compound, symmetry, theory, magnetization M [Bohr magnetons per atom]
Sc2Co2Ga, Immm, r2SCAN, 0.00
Cs2NpO2Br4, C2/m, r2SCAN+rVV10, 0.00